{"compound": "Ti2NbAl5", "space_group": "Pmm2, orthorhombic", "system": "neutral Nb antisite on the Al site (NbAl) (site 2 of 5), 32-atom cell, chemical potentials of the pure elements", "method": "PET-MAD-S 1.6 (machine-learned potential)", "E_form [eV]": 1.0}
{"compound": "Mg2Sc", "space_group": "P6_3/mmc, hexagonal", "system": "neutral Sc vacancy (VSc), 24-atom host supercell, Mg-rich regime", "method": "DFT-PBEsol", "E_form [eV]": 1.8}
{"compound": "HfZrN2", "space_group": "P-1, triclinic", "system": "neutral H at an interstitial site (H(i)), 32-atom cell, chemical potentials of the pure elements", "method": "DFT (r2SCAN)", "remark": "doubtful: it includes the strain energy of another functional's geometry", "E_form [eV]": 1.3}
{"compound": "wurtzite CdSe", "space_group": "P6_3mc, hexagonal", "system": "neutral O at an interstitial site (O(i)), 36-atom host supercell, Se-rich regime", "method": "DFT (LDA)", "remark": "doubtful: it includes the strain energy of another functional's geometry", "E_form [eV]": -0.3}
{"compound": "Al2AsSb", "space_group": "P3m1, trigonal", "system": "neutral Sb vacancy (VSb), 36-atom cell, chemical potentials of the pure elements", "method": "SevenNet-l3i5+D3(BJ) (machine-learned potential)", "E_form [eV]": 2.3}
{"compound": "NiAs-type PtBi", "system": "neutral Pt vacancy (VPt), 32-atom host supercell, Pt-rich regime", "method": "DFT (LDA)", "E_form [eV]": 0.7}
{"compound": "PtAs2", "space_group": "P-3m1", "system": "neutral As-on-Pt antisite, 27-atom cell, As-rich", "method": "DFT (LDA)", "remark": "doubtful: it includes the strain energy of another functional's geometry", "E_form [eV]": 0.3}
{"compound": "GaAlP2", "space_group": "Pmn2_1, orthorhombic", "system": "neutral P vacancy (VP) (next to 1 Al and 3 Ga), +1.5% biaxial (001) strain, 32-atom supercell, elemental reference states", "method": "DFT-PBEsol", "E_form [eV]": 3.8}
{"compound": "Cd6S3Se2Te", "space_group": "P3m1, trigonal", "system": "neutral Se antisite on the S site (SeS) (site 2 of 3), 36-atom cell, chemical potentials of the pure elements", "method": "MACE-MPA-0 (machine-learned potential)", "E_form [eV]": -0.1}
{"compound": "WO3", "space_group": "P4/mmm", "system": "neutral W interstitial, under -0.5% of biaxial strain in the (001) plane, 32-atom cell, W-rich", "method": "DFT-PBEsol", "remark": "doubtful", "E_form [eV]": 3.2}
{"compound": "Mn2OS", "space_group": "R-3m", "system": "neutral O vacancy, 28-atom cell, from the pure elements", "method": "DFT-PBEsol", "remark": "not the ground state", "E_form [eV]": 3.4}
{"compound": "Ba2SrHfTi2O9", "space_group": "P3m1, trigonal", "system": "neutral Sr self-interstitial (Sr(i)), 30-atom cell, chemical potentials of the pure elements", "method": "DFT-PBEsol", "E_form [eV]": 5.2}